{"formula": "InGaAlSb3", "sg": "Imm2", "case": "(010) surface, ending in InGaAlSb3 over InGaAlSb3", "xc": "r2SCAN+rVV10", "scalar surface stress ½ Tr f (positive if tensile) [N/m]": 0.5}
{"formula": "AgCu2MnSe4", "sg": "I-42m", "case": "(101) surface, ending in half a plane of Ag over Se", "xc": "DFT (r2SCAN)", "scalar surface stress ½ Tr f (positive if tensile) [N/m]": 0.1}
{"formula": "NpPt", "sg": "Cmcm", "case": "(001) surface, NpPt-terminated, with NpPt beneath", "xc": "DFT (r2SCAN)", "scalar surface stress ½ Tr f (positive if tensile) [N/m]": 0.9}
{"formula": "Be₁₃Tm", "sg": "Fm-3c", "case": "(100) surface, terminated by half a layer of Tm, with 2 Be beneath", "xc": "DFT (r2SCAN)", "scalar surface stress ½ Tr f (positive if tensile) [N/m]": 1.1}
{"formula": "vanadium(V) fluoride (VF₅)", "sg": "Pnma", "case": "(001) surface, F-terminated, with F and 2 F beneath", "xc": "r2SCAN+rVV10", "scalar surface stress ½ Tr f (positive if tensile) [N/m]": 0.2}
{"formula": "Pt₄Si", "sg": "P4/nmm", "case": "(100) surface, Pt₄Si-terminated, with Pt₄Si beneath", "xc": "DFT (r2SCAN)", "scalar surface stress ½ Tr f (positive if tensile) [N/m]": 2.1}
{"formula": "TaMnSi", "sg": "P-62m", "case": "(10-10) surface, ending in Ta over Si", "xc": "DFT (r2SCAN)", "scalar surface stress ½ Tr f (positive if tensile) [N/m]": 1.1}
{"formula": "Cu3SbSe4", "sg": "I-42m", "case": "(001) surface, ending in half a plane of Cu over 2 Se", "xc": "DFT (r2SCAN)", "scalar surface stress ½ Tr f (positive if tensile) [N/m]": 0.2}
{"formula": "CaCu₃O₄", "sg": "Pm-3n", "case": "(110) surface, terminated by half a layer of CuO₂, with Cu beneath", "xc": "DFT (r2SCAN)", "scalar surface stress ½ Tr f (positive if tensile) [N/m]": 0.7}
{"formula": "HfMnTi₂", "sg": "Immm", "case": "(011) surface, terminated by half a layer of Hf, with Ti beneath", "xc": "DFT (r2SCAN)", "scalar surface stress ½ Tr f (positive if tensile) [N/m]": 2.5}
{"formula": "spinel CdO₄Rh₂", "case": "(111) surface, terminated by half a layer of Rh, with Cd beneath", "xc": "DFT (r2SCAN)", "scalar surface stress ½ Tr f (positive if tensile) [N/m]": -0.8}
{"formula": "Ba₄CaSr₈", "sg": "R-3m", "case": "(0001) surface, Ba-terminated, with Sr, Sr, Sr, Ba and Sr beneath", "xc": "DFT (r2SCAN)", "scalar surface stress ½ Tr f (positive if tensile) [N/m]": 0.3}